Computed values

rev-vdW-DF2 run on Th2Se2S (R-3m, #166) finished: enthalpy of formation = -1.7 eV/atom
r²SCAN run on PrRh2H7 (Cmmm) finished: enthalpy of formation = -0.4 eV/atom
r²SCAN run on La4Cu2O (I4/mmm, #139) finished: enthalpy of formation = -0.9 eV/atom
rev-vdW-DF2 run on Zr2TaTe6 (C2/m, #12) finished: enthalpy of formation = -0.7 eV/atom
r²SCAN run on Ac4GaSi3 (Pmm2, #25) finished: enthalpy of formation = -0.6 eV/atom
r2SCAN0 run on PbTaF7 (P2_1/m, #11) finished: enthalpy of formation = -3.3 eV/atom
r²SCAN run on RuRhGa2 (Fm-3m, #225) finished: enthalpy of formation = -0.6 eV/atom
HSE run on K2Cd3GeP4 (Cm) finished: enthalpy of formation = -0.3 eV/atom
r²SCAN run on Rb2HfTe3O12 (R-3m, #166) finished: enthalpy of formation = -1.8 eV/atom
r²SCAN run on Ba6Ti7Ta9O42 (Cm, #8) finished: enthalpy of formation = -3.3 eV/atom
HSE run on Sr3Al2O6 (tristrontium aluminate) (C2/c, #15) finished: enthalpy of formation = -3.0 eV/atom; vs expt.: Sr3Al2O6 (Pa-3): formation enthalpy = -3544.7 kJ/mol (298 K)
HSE run on Mg2CdZnO4 (I-42m, #121) finished: enthalpy of formation = -2.0 eV/atom
r²SCAN run on alpha-PbO2-type GeO2 (Pbcn) finished: enthalpy of formation = -1.8 eV/atom; vs expt.: GeO2 (amorphous): formation enthalpy = -540 kJ/mol, or -1.87 eV/atom
r²SCAN run on CaCd2Sb2 (P-3m1, #164) finished: enthalpy of formation = -0.6 eV/atom
r²SCAN run on YHf2Ru3 (P4/mmm) finished: enthalpy of formation = -0.7 eV/atom
HSE run on Zn2Al2S5 (P2_1, #4) finished: enthalpy of formation = -1.1 eV/atom
r²SCAN run on Sc3Bi2Se (P-3m1) finished: enthalpy of formation = -1.1 eV/atom
r2SCAN+rVV10 run on ZnSn2Sb3 (P-4m2) finished: enthalpy of formation = 0.2 eV/atom
r²SCAN run on Nb2AlC MAX phase (P63/mmc) finished: enthalpy of formation = -0.6 eV/atom
r²SCAN run on V7Mo (R-3m, #166) finished: enthalpy of formation = 0.0 eV/atom
r²SCAN run on Na3FeO3 (P2_1/c, #14) finished: enthalpy of formation = -1.7 eV/atom
r²SCAN run on CuMnO2 (C2/m, #12) finished: enthalpy of formation = -1.5 eV/atom
vdW-DF-cx run on NbGa3 (I4/mmm, #139) finished: enthalpy of formation = -0.3 eV/atom
r²SCAN run on Li7In2 (P-3m1, #164) finished: enthalpy of formation = -0.3 eV/atom
r2SCAN+D4 run on Sc2TeI2 (R-3m, #166) finished: enthalpy of formation = -1.3 eV/atom
HSE run on Bi2Ge2O7 (C2/m, #12) finished: enthalpy of formation = -1.5 eV/atom
r²SCAN run on Sc2Pt4Al3 (Cmce, #64) finished: enthalpy of formation = -1.2 eV/atom
r²SCAN run on RaNb2O6 (C222_1, #20) finished: enthalpy of formation = -3.1 eV/atom
r2SCAN+rVV10 run on 2H-moly disulfide finished: enthalpy of formation = -1.0 eV/atom; vs expt.: formation enthalpy = -65.8 kcal/mol (298 K)
GGA-PBEsol run on PaPb3 (Pm-3m, #221) finished: enthalpy of formation = 0.0 eV/atom
GGA-PBEsol run on Nd4AsTe3 (Cmmm, #65) finished: enthalpy of formation = -1.5 eV/atom
r²SCAN run on AgCdInSe3 (Cm, #8) finished: enthalpy of formation = -0.6 eV/atom